Task: estimate the LDA result for the (11-20) surface of NiCuIn [P3m1] (4.3 Å film).
Answer: work function φ 4.69 eV

Task: estimate the GGA-PBEsol result for the ordered Cd0.25Zn0.75O(11-20) surface [P3m1] (t_film = 6.6 Å).
Answer: γ_surf 0.85 J m⁻²

Task: estimate the GGA-PBEsol result for Hf5C2N3 [I4/mmm].
Answer: unit-cell edge length a 3.212 angstrom, c 22.72 angstrom, volumetric mass density 13.58 g cm⁻³, average nearest-neighbor distance 2.260 angstrom and minimum distance between any two atoms 2.248 angstrom

Q: What does GGA-PBEsol give for a (111) slab of NbCd3 intermetallic (thickness ~12 Å, Zn replacing the outermost Cd atoms)?
A: The work function φ is 3.90 eV.

Task: estimate the GGA-PBE result for Ti2ZrHfGe2Si6 [C2].
Answer: density of states N(E) averaged over approximately E_F ± 0.4 eV 0.350 states/eV per atom

Task: estimate the MACE-MPA-0 (machine-learned potential) result for Cd2HgZn2Te5 (cadmium mercury zinc telluride) [Cm].
Answer: shear sound speed (polycrystalline) 1.607 km/s and elastic Debye temperature θ_D 165.7 K

Task: estimate the HSE06 result for Sn2CdMnCu4S8 [Amm2].
Answer: maximum atom-resolved spin moment 4.290 Bohr magnetons

Task: estimate the optB86b-vdW result for the (010) face of CoFe intermetallic [Cmmm] (t_film = 16.0 Å) (remark: doubtful: it includes the strain energy of another functional's geometry).
Answer: γ_surf 2.67 J m⁻²

Q: What does MS2 give for the (10-10) face of Ag2F (silver fluoride) [P-3m1] (t_film = 7.5 Å)?
A: The work function φ is 4.69 eV.

Task: estimate the WC result for the (100) surface of PtAuSn8 [C222] (6.4 Å film) (remark: doubtful: the cells may differ in a second way, such as a distortion that only some of them made, so their differences needn't come from the stated change).
Answer: work function φ 3.99 eV

Q: What does r²SCAN give for Pb3Sn2GeP6 [P31m]?
A: The electron effective mass m* is 0.33 m_0.

Task: estimate the GGA-PBEsol result for RuNiGe2 [P4/mmm].
Answer: ΔH_f -0.19 eV/atom

Q: What does GGA-PBEsol give for Ba4Zn2AsPBi2 [Cm]?
A: The ΔH_f is -0.86 eV/atom.

Q: What does GGA-PBEsol give for MgCdZnO3 (magnesium cadmium zinc oxide) [Cm]?
A: The electron effective mass m* is 0.19 m_0.

Q: What does PET-OMAD-S (machine-learned potential) give for Ga3AlPSb3 [Pm]?
A: The volume is 26.4 Å3/atom.

Q: What does PBE+D3 give for GeSnSi2O8 [P3] (remark: doubtful: it includes the strain energy of another functional's geometry)?
A: The excess enthalpy over a mechanical mixture of P3 GeSi3O8 and P3 GeSn3O8 is 2.971 meV per atom.

Task: estimate the GGA-PBE result for the (001) surface of orthorhombic SrSnO3 [Pnma] (8.7 Å film).
Answer: γ_surf 1.07 J m⁻²

Task: estimate the GGA-PBE result for Zn_Al in AlIn2P2As [P3m1] (at a (0001) biaxial strain of +1.5% (ordered structure's axes), site fraction 1/4) (remark: doubtful).
Answer: total spin moment per cell 0.349 Bohr magnetons and maximum atom-resolved spin moment 0.026 Bohr magnetons

Task: estimate the GGA-PBEsol result for cubic double perovskite TaScSr2O6 (remark: doubtful).
Answer: harmonic mean of the directional hole effective masses 1.252 m_0

Task: estimate the GGA-PBE result for Al2SnSiO7 [Cm].
Answer: unit-cell edge length a 6.544 angstrom, unit-cell parameter b 7.756 angstrom, c 5.305 angstrom, volumetric mass density 4.099 g cm⁻³, average nearest-neighbor distance 1.744 angstrom and mean Sn–neighbor distance (4 nearest neighbors) 2.026 angstrom

Q: What does HSE06 give for the hexagonal-diamond Ge(11-20) surface [P63/mmc] (6.1-Å-thick slab passivated with hydrogen)?
A: The electron affinity is 2.80 eV.

Task: estimate the PBE+D3(BJ) result for AlSb (aluminum antimonide) [R-3m].
Answer: theoretical bandgap energy 0.00 eV
Experimentally, AlSb (sphalerite, F-43m) has a band gap of 1.6 eV (298 K).

Q: What does WC give for the (11-20) face of InGa3C3 (indium gallium carbide) [P-6m2] (t_film = 8.6 Å)?
A: The density of states N(E) averaged over approximately E_F ± 0.2 eV is 0.278 states/eV per atom.

Task: estimate the PET-OMAD-S+D3(BJ) (machine-learned potential) result for Sn3S4Se2 [Cm].
Answer: lowest optical-branch frequency at the BZ center (negative for an imaginary mode) 57.01 cm⁻¹